{"formula": "hexagonal NiMg2", "case": "(11-20) biaxial strain, ε = -0.5%", "xc": "DFT (PBEsol)", "cell length a [Å]": 5.126, "unit cell dimension c [Å]": 13.01, "theoretical density [g/cm3]": 3.598, "nearest-neighbor distance averaged over all atoms [Å]": 2.610, "shortest Ni nearest-neighbour distance [Å]": 2.563, "longest Ni bond length in the first coordination shell [Å]": 2.662, "measured": "unstrained NiMg2 (NiMg2 type, P6222): density 3.46 g/cm³; unstrained NiMg2 (P6222): a = 5.216, c = 13.2 Å"}
{"formula": "Al4YLa3O12", "sg": "No. 229", "xc": "DFT (PBEsol)", "cell length a [Å]": 7.496, "theoretical density [g/cm3]": 6.351, "nearest-neighbor distance averaged over all atoms [Å]": 2.028}
{"formula": "Nb3ZrC4", "sg": "No. 166", "xc": "DFT (PBEsol)", "cell length a [Å]": 3.182, "unit cell dimension c [Å]": 31.20, "theoretical density [g/cm3]": 7.613, "nearest-neighbor distance averaged over all atoms [Å]": 2.242}
{"formula": "Ni4SiPd3", "sg": "No. 6", "case": "ISPIN = 1", "xc": "DFT (PBEsol)", "cell length a [Å]": 4.641, "b-axis lattice constant [Å]": 4.118, "unit cell dimension c [Å]": 5.100, "theoretical density [g/cm3]": 9.977, "nearest-neighbor distance averaged over all atoms [Å]": 2.407}